According to DFT (PBEsol), LaCrCl3F3 in Fmm2 (remark: doubtful) has a hole mass (harmonic mean over directions) of 5.237 m_e.
At the DFT (r2SCAN) level, Cs3TcO4 in I-42m, tetragonal (remark: doubtful) shows a hole mass (harmonic mean over directions) of 4.339 m_e.
According to r2SCAN+rVV10, NaBa4Ta3O12 in Im-3m, cubic (remark: doubtful) has a hole mass (harmonic mean over directions) of 3.464 m_e.
According to optB86b-vdW, an atomically thin sheet of InTe in R-3m, rhombohedral (3 monolayers) has a hole mass (harmonic mean over directions) of 1.447 m_e.
According to DFT (r2SCAN), Ac4Ag4O4SeS3 in I4mm, tetragonal has a hole mass (harmonic mean over directions) of 0.563 m_e.
According to BEEF-vdW, Cs2ThI4Br2 in I4/mmm, tetragonal (remark: doubtful) has a hole mass (harmonic mean over directions) of 1.213 m_e.
According to DFT (PBEsol), BaHfSn2O7 in C2 has a hole mass (harmonic mean over directions) of 3.344 m_e.
At the DFT (r2SCAN) level, Bi2VSbO8 in I-4, tetragonal shows a hole mass (harmonic mean over directions) of 1.264 m_e, a shear modulus (Hill average) of 33.47 GPa, a Young's modulus (Hill average) of 92.75 GPa, a Poisson's ratio (Hill average) of 0.386, a longitudinal speed of sound in a polycrystal of 4.886 km/s and a transverse speed of sound in a polycrystal of 2.109 km/s.
According to DFT (PBEsol), SrBi2HfS4O2 in P1, triclinic has a hole mass (harmonic mean over directions) of 0.861 m_e.
According to DFT (r2SCAN), KCdFCl2 in P2_1/m, monoclinic (remark: doubtful) has a hole mass (harmonic mean over directions) of 1.336 m_e.
According to rSCAN, Sc3InSi4O14 in R-3m has a hole mass (harmonic mean over directions) of 1.296 m_e.
According to DFT (LDA), Al3InSe4 in Cm has a hole mass (harmonic mean over directions) of 0.306 m_e.
At the r2SCAN+SOC level, ordered ZnSe0.2Te0.8 in I-4m2, tetragonal shows a hole mass (harmonic mean over directions) of 0.212 m_e.
According to DFT (r2SCAN), Tl5In3Zr2Te8 in P1, triclinic has a hole mass (harmonic mean over directions) of 0.428 m_e and an energy of mixing from Tl4ZrTe4 and In4ZrTe4 in the C2/m structure of -2.570 meV/atom.
According to rSCAN, ordered Na0.5Li0.5AlSe2 in I-4, tetragonal (remark: doubtful) has a hole mass (harmonic mean over directions) of 0.665 m_e.
According to DFT (LDA), an atomically thin sheet of ordered In0.5Ga0.5S0.5Se0.5 in P3m1, trigonal (2 monolayers) has a hole mass (harmonic mean over directions) of 2.961 m_e.
At the DFT (LDA) level, SnHg3S4 in I-42m, tetragonal shows a hole mass (harmonic mean over directions) of 0.891 m_e.
According to DFT (r2SCAN), YHI2 in R3m, rhombohedral has a hole mass (harmonic mean over directions) of 1.414 m_e.
At the r2SCAN+D3(BJ) level, Sr2ZnO2I2 in I4/mmm, tetragonal shows a hole mass (harmonic mean over directions) of 0.740 m_e.
At the DFT (r2SCAN) level, CsHF2 in C2/m, monoclinic (remark: doubtful) shows a hole mass (harmonic mean over directions) of 3.769 m_e.
At the DFT (PBEsol) level, B2CS in I-42d, tetragonal shows a hole mass (harmonic mean over directions) of 0.335 m_e, a shear modulus (Hill average) of 218.0 GPa, a Young's modulus (Hill average) of 492.7 GPa, an elastic constant C11 of 461.4 GPa and an elastic constant C12 of 83.54 GPa.
At the r2SCAN+rVV10 level, an atomically thin sheet of MnC2O6 in R-3, rhombohedral (2 monolayers) shows a hole mass (harmonic mean over directions) of 1.373 m_e and a largest spin moment on one atom of 2.694 μB.
At the DFT (PBEsol) level, KRbAsOF5 in Imm2, orthorhombic (remark: doubtful) shows a hole mass (harmonic mean over directions) of 3.387 m_e.
At the DFT (LDA) level, Sr4TaSbN2O6 in Amm2 (remark: doubtful) shows a hole mass (harmonic mean over directions) of 0.928 m_e.